Computed values

Compound & Symmetry & System & Theory & Remark & Energy of formation [eV] \\
\hline
MgZn6O7 & R3m & neutral Mg-on-Zn antisite (site 5 of 6), 42-atom cell, from the pure elements & SOGGA & doubtful: it includes the strain energy of another functional's geometry & -2.39 \\
In$_5$P$_2$AsSb$_2$ & Cm & neutral In on the P site, 30-atom cell, from the pure elements & hybrid DFT (HSE06) & doubtful & 2.36 \\
CaMg$_2$LaAg$_4$ & R$\bar{3}$m & neutral Ag on the Ca site, 32-atom cell, from the pure elements & r2SCAN+D4 & doubtful: it includes the strain energy of another functional's geometry & 0.77 \\
ZrWO$_4$ & I4$_1$/amd & neutral Zr on the W site, 24-atom cell, from the pure elements & PET-OMAD-S (machine-learned potential) & - & -5.79 \\
Fe$_3$Sn$_7$ & Im$\bar{3}$m & neutral C interstitial defect, 40-atom cell, Sn-rich & optB88-vdW & doubtful: it includes the strain energy of another functional's geometry & 2.76 \\
Ta$_2$W$_2$SSe$_7$ & Pm & neutral Se vacancy (site 7 of 7), 24-atom cell, from the pure elements & r2SCAN+rVV10+SOC & doubtful: it includes the strain energy of another functional's geometry & 3.44 \\
Y$_2$Pt$_5$Cu$_5$ & Pmmm & neutral Pt on the Cu site (next to 3 Cu and 5 Pt), 24-atom cell, from the pure elements & hybrid DFT (HSE06) & doubtful: it includes the strain energy of another functional's geometry & -0.40 \\
ScNb$_2$Rh$_9$ & P4/mmm & neutral Nb on the Sc site, 48-atom cell, from the pure elements & DFT (r2SCAN) & - & 0.15 \\
MgCu8In3 & P3m1 & neutral Cu vacancy (site 1 of 4), 36-atom cell, from the pure elements & r2SCAN+SOC & doubtful: it includes the strain energy of another functional's geometry & 0.93 \\
In$_4$Ga$_3$P$_6$As & Cm & neutral P vacancy (site 3 of 6), 42-atom cell, from the pure elements & OFR2 & doubtful: it includes the strain energy of another functional's geometry & 3.35 \\
Y3Fe2Co6Ni & C2/m & neutral Y-on-Co antisite, 36-atom cell, from the pure elements & r2SCAN+rVV10 & doubtful: it includes the strain energy of another functional's geometry & 2.19 \\
BaAl$_2$Ti$_2$O$_8$ & P$\bar{3}$ & neutral Ti on the Al site, 26-atom cell, from the pure elements & r2SCAN+D3(BJ) & - & 1.33 \\
CdZnIn4O8 & C2/m & neutral Li interstitial, 28-atom cell, from the pure elements & DFT-PBEsol & - & -1.13 \\
In$_3$AlAs$_3$Sb & Pmm2 & neutral Al on the Sb site, 32-atom cell, from the pure elements & optB86b-vdW & doubtful: it includes the strain energy of another functional's geometry & 2.06 \\
La$_2$Ni$_4$AgP$_3$ & P$\bar{4}$m2 & neutral La vacancy, 30-atom cell, from the pure elements & BEEF-vdW & doubtful: it includes the strain energy of another functional's geometry & 3.78 \\
InAl$_5$N$_5$As & P3m1 & neutral N vacancy (site 2 of 5), 36-atom cell, from the pure elements & DFT-PBEsol & - & 5.58 \\